DFT results

[TASK] an O vacancy near the interface of amorphous Al2O3 on amorphous In3GaZn2O8, 0.4 Å into the amorphous In3GaZn2O8 from interface 1 (remark: one site in one model; the glass itself may hold the carrier; a lower structure may be missing; the same calculation in HSE06 missed its lab check): transition level above valence band of amorphous In3GaZn2O8 (+2/0) = 2.05 eV
[TASK] N substituting for O near the a-HfO2/a-In3GaZn2O8 interface, 6.4 Å deep in a-In3GaZn2O8, measured from interface 1 (remark: one site in one model; the glass itself may hold the carrier; includes a wider rearrangement of the stack; the same calculation in HSE06 missed its lab check): transition level above valence band of amorphous In3GaZn2O8 (+3/+2) = 0.58 eV, transition level above valence band of amorphous In3GaZn2O8 (+2/0) = 0.74 eV, transition level above valence band of amorphous In3GaZn2O8 (+2/-1) = 0.76 eV